DFT results

Fr3FeF6 (Fm-3m), (110) surface, 10.1 Å film; PBEsol; VBM depth below vacuum 4.88 eV
CaAu$_{5}$Ga$_{2}$ (Immm, no. 71); PBEsol; average volume per atom 18.9 Å^3/atom
YCu4Zn2 (I4/mmm), (100) surface, 15.9 Å film; HISS; calculated bandgap energy 0.00 eV
ordered CdS$_{0.25}$Se$_{0.75}$ (C2/m, no. 12), (010)-oriented surface, film thickness 5.9 Å; HSE06 (remark: doubtful: it includes the strain energy of another functional's geometry); surface energy σ 0.69 J m⁻²
Mg$_{15}$Si (P$\bar{6}$m2, no. 187), neutral vacant magnesium site (site 3 of 5), 48-atom supercell; HSE06 (remark: doubtful); DOS near E$_{F}$ (about ±0.4 eV) 0.340 states/eV per atom
ordered Ga$_{0.5}$Al$_{0.5}$P (P2$_{1}$/m, no. 11), neutral phosphorus-on-gallium antisite defect, pure-element reservoirs, 32-atom supercell; r2SCAN; E$_{f}$ 2.10 eV
HfMoO$_{4}$ (I4$_{1}$/amd, no. 141); HSE06; calculated bandgap energy 3.06 eV
Sc$_{2}$Ti$_{2}$Ni$_{7}$Pd$_{5}$ (I$\bar{4}$2m, no. 121); r2SCAN; average volume per atom 13.4 Å^3/atom
Ti$_{8}$Cd$_{2}$CuAg (Pmm2, no. 25); r2SCAN; average volume per atom 17.2 Å^3/atom
Fe$_{4}$Rh$_{5}$Cu (P4/mmm, no. 123), (101)-oriented surface, film thickness 5.8 Å; r2SCAN; average nearest-neighbor distance 2.466 Å; z$_{max}$ − z$_{min}$ of the slab's atomic positions 5.130 Å; minimum atomic pair distance r$_{min}$ 2.410 Å
ordered NiSe$_{0.5}$S$_{1.5}$, neutral vacant nickel site (next to 6 S) in a sheet, 36-atom supercell; HSE06; out-of-plane distance between the outermost atoms 3.344 Å; mean radial displacement of the defect's first coordination shell (positive outward) -0.049 Å; maximum displacement of a host atom from its unrelaxed position 0.727 Å
double perovskite Cs$_{2}$AgAuCl$_{6}$ (I4/mmm, no. 139); PBEsol; formation energy -1.15 eV atom⁻¹